Computed values

1. IrAu7 [Fm-3m]: SevenNet-l3i5 (machine-learned potential) longitudinal speed of sound in a polycrystal 3.229 km/s, transverse speed of sound in a polycrystal 1.032 km/s, elastic Debye temperature 134.4 K
2. Co7Ag2Ru3 [P3m1]: DFT-PBEsol magnetic moment 0.9 μB/atom
3. NiSiP2 [P-4m2], -0.5% biaxial strain in the (001) plane: MACE-MPA-0 (machine-learned potential) energy relative to the unstrained cell 0.138 meV/atom, mean in-plane stress, positive in tension -0.244 GPa
4. Ti2AlN [P63/mmc], +1.5% biaxial strain in the (11-20) plane: DFT (LDA) density of states within about 0.2 eV of the Fermi level 0.484 states/eV per atom
5. normal spinel magnesium aluminium oxide, +1.5% uniaxial strain along [111], other dimensions held: DSH calculated band gap 8.8 eV
6. LaIr2GaSi [I4mm]: DFT-PBEsol density of states within about 0.2 eV of the Fermi level 0.434 states/eV per atom, shear modulus (Hill average) 86.58 GPa, Young's modulus (Hill average) 217.7 GPa, elastic constant C11 266.7 GPa, elastic constant C12 112.2 GPa, elastic constant C13 95.29 GPa
7. Lu2NBi [P4/nmm]: SevenNet-l3i5 (machine-learned potential) lowest optical phonon at the zone centre (negative if imaginary) 39.01 cm⁻¹
8. Pt2Mo-type Ni2V, +3% shear strain between [010] and [100]: WC calculated band gap 0.0 eV
9. Pr5P4S [Immm]: DFT-PBEsol volume 24 Å³/atom
10. lanthanum orthovanadate [I4_1/a]: DFT-PBEsol calculated smallest direct gap 3.174 eV
11. In2SeS [R3m]: r2SCAN+rVV10 formation energy -0.7 eV/atom
12. C16H10ZnN4S4 [C2], -1% biaxial strain in the (010) plane: HSE06+D3(BJ) electron effective mass 2.31 m_e
13. VSSe [Cm]: rev-vdW-DF2 calculated band gap 0.0 eV
14. Ca2C3 [Pnnm]: DFT-PBEsol electron effective mass 0.70 m_e
15. Co4Ag3Al [Cm], spins ferromagnetic: DFT (LDA) density of states within about 0.2 eV of the Fermi level 1.097 states/eV per atom, spin polarisation near the Fermi level -62.37 %, largest spin moment on one atom 1.597 μB
16. NdNi4Cu [Cmmm], on the lattice of NdNi4Si: DFT-PBEsol density of states within about 0.2 eV of the Fermi level 2.154 states/eV per atom, spin polarisation near the Fermi level 73.26 %, largest spin moment on one atom 2.894 μB
17. Au4Pt4Zr [I4/mmm], +2.25% shear strain between [100] and [001]: DFT-PBEsol density of states within about 0.2 eV of the Fermi level 0.280 states/eV per atom, energy relative to the unstrained cell 2.010 meV/atom, shear stress 1.733 GPa
18. Al2Ir [Fm-3m], +2% uniaxial strain along [111], other dimensions held: DFT-PBEsol density of states within about 0.2 eV of the Fermi level 0.428 states/eV per atom, mean Fermi velocity 8.321 10⁵ m/s, energy relative to the unstrained cell 4.163 meV/atom, uniaxial stress, positive in tension 4.130 GPa
19. TiSiC2 [P6_3mc], -0.75% uniaxial strain along [11-20]: DFT-r2SCAN (remark: doubtful) electron effective mass 0.68 m_e
20. TaNb2WSe8 [Pmm2]: rVV10 (remark: without LO-TO splitting) highest zone-center phonon 281 cm-1
21. Ag6RbCsTe4 [C2/m], +1.6% uniaxial strain along [001]: DFT-HSE06 lattice constant a 17.96 Å, lattice constant b 6.126 Å, lattice constant c 10.83 Å, density 4.764 g/cm³, mean distance to the nearest neighbour 2.875 Å, shortest distance from Ag to its first shell of neighbours 2.665 Å
22. indium selenobromide [P6_3mc]: PET-OMat-S+D3(BJ) (machine-learned potential) formation energy -0.8 eV/atom
23. PdCrP [P-62m], spins parallel: DFT-r2SCAN density of states within about 0.2 eV of the Fermi level 0.214 states/eV per atom, spin polarisation near the Fermi level -5.16 %, largest spin moment on one atom 3.229 μB
24. Al4SrBaS8 [C222]: TPSSh calculated band gap 4.8 eV